DFT results

Ta3Co3GaSiAs in #21
functional: r2SCAN, harmonic
lowest zone-centre optical mode frequency calculated with r2SCAN (negative if imaginary): 106 1/cm
r2SCAN wavenumber of the highest optical mode at Γ excluding the non-analytical term: 377 1/cm
DFT (r2SCAN) frequency of the lowest-lying period-doubling lattice mode (imaginary taken as negative): 61 1/cm
largest-magnitude imaginary frequency in the r2SCAN phonon spectrum (shown as negative, 0 if none): 0 1/cm
maximum phonon frequency (r2SCAN): 388 1/cm
phonon DOS centroid (r2SCAN): 222 1/cm